ZnSe, Fe_i, q = +1, 3 unpaired spins | PBEsol | 4th to 6th shortest Fe–Se interatomic distance 2.87 angstrom | Fe–Se stretching force constant for the 4th to 6th nearest Se atoms 0.5 eV/Å²